With r2SCAN+U, we obtain for manganoblödite (Na2Mn(SO4)2·4H2O) a distance to the next valence band of its spin of 0.00 eV and a distance to the valence top of the other spin of 1.33 eV.
With r²SCAN, we obtain for tetragonal Hf2MgZr in P4/mmm an absorption of a small sphere in water (400 to 700 nm) of 16 μm²/μm³ and an absorption of a small sphere in water (700 to 1350 nm) of 4.1 μm²/μm³.
With r²SCAN, we obtain for orthorhombic ordered Mg0.5Zn1.5Ir in Cmmm a states at Fermi level with spin-orbit coupling of 0.26 per eV per atom and a cohesive energy with spin-orbit coupling of 3.39 eV/atom.
Calculations on orthorhombic NTi4 in Cmmm with r²SCAN yield an absorption of a small sphere in water (400 to 700 nm) of 13 μm²/μm³ and an absorption of a small sphere in water (700 to 1350 nm) of 4.5 μm²/μm³.